[DFT-PBEsol] Pt2Fe3Si2 in C2/m, monoclinic: energy of formation = -0.40 eV per atom